Simulation summary

PBEsol ΔSCF on r2SCAN+rVV10 geometries gives a surface Al atom (bonded to 3 O, and to N of the adsorbate; 0.2 Å below the adsorbate-free surface's top heavy atom) beside intact adsorbed NH3 on bare non-crystalline Al₂O₃ (0.90 nm⁻² coverage) (remark: one small patch, and a learned potential made the glass) an Al 2p3/2 binding energy shift relative to the substrate peak of -0.54 eV.

r2SCAN ΔSCF on r2SCAN+rVV10 geometries predicts that a surface Al atom (bonded to 3 N and F; 1.8 Å below the adsorbate-free surface's top heavy atom) beside intact adsorbed WF6 on AlN(0001) surface with three F atoms per four surface Al atoms (1.00 nm⁻² coverage) (remark: its lab check passed, but had no case like this; the slab has an unscreened polarization field; the slab's own field lowers the top's lines by roughly 0.55 eV against the substrate's; a bond of the surface opens) has an Al 2p3/2 binding energy shift relative to the substrate peak of 0.89 eV and an initial-state contribution to the Al 2p3/2 core-level shift relative to the substrate peak of 0.61 eV.